Calculated properties

crystal & space group & system & functional & remark & result \\
\hline
Al$_{5}$Ir$_{4}$Pt & #123 & Ge dopant on an Al site (next to 8 Ir), 1 of 20 replaced & DFT-PBEsol & - & DOS near E$_{F}$ (about ±0.4 eV) 0.225 states/eV per atom \\
BaSr2Mg2In2 & R-3m & (11-20) surface, 7.8 Å film & AM05 & - & vacuum work function 1.94 eV \\
Ru3Rh3Co & R3m & - & SOGGA & doubtful: it includes the strain energy of another functional's geometry & formation energy 0.08 eV/atom \\
Ag2BrI & P63mc & sheet, 2 layers & PBE0@PBE & - & calculated minimum direct band gap 3.049 eV \\
ClIPb & #156 & sheet, 1-layer slab & vdW-DF-cx & doubtful & EA 3.45 eV \\
HInS & #2 & As dopant on a S site, 1 of 8 replaced & TM & doubtful: it includes the strain energy of another functional's geometry & substitution energy E$_{sub}$ 2.13 eV \\
Cu$_{2}$GaMn(110) & #225 & 8.3 Å thick film & DFT-PBEsol & doubtful & DOS spin polarization near E$_{F}$ -20.74 % \\
GeRb$_{2}$Zn(010) & #63 & 19.6 Å thick film & DFT-PBEsol & - & surface energy σ 0.43 J/m² \\